{"compound": "GaN (P63mc) with Sb on 6.25% of the N sites (2.7×10²¹ cm⁻³)", "system": "periodic array of neutral dopants, at the undoped r2SCAN lattice, no spin-orbit coupling", "method": "LAK on r2SCAN geometries", "remark": "not checked against measurements", "ratio of free-carrier concentration in the host bands to dopant concentration": 0.00}
{"compound": "Pb-doped β-Ga2O3 (C2/m, 1.67% of Ga sites substituted, 6.3×10²⁰ cm⁻³)", "system": "ordered array of neutral impurities, 6 nearest-neighbor O, pure host's r2SCAN lattice, local symmetry Cs, spin-orbit coupling neglected", "method": "LAK on r2SCAN geometries", "remark": "not checked against measurements; another form is close in energy, and other methods may prefer it; one dopant per cell can't show mixed charge states", "ratio of free-carrier concentration in the host bands to dopant concentration": 0.00}